DFT results

PBE0@PBE run on WMoTe4 (Pmma), sheet, 2 layers finished: calculated band gap = 2.0 eV
DFT-LDA run on InGa3P3As (P1) finished: calculated band gap = 0.8 eV